Crystal  Symmetry  Method  Result
In3BP4  P-43m  HSE06@PBE  calculated VBM–CBM gap 1.09 eV
ordered Zr0.25Ti0.75O2  Immm  GGA-PBEsol  electron effective mass m* 0.96 m0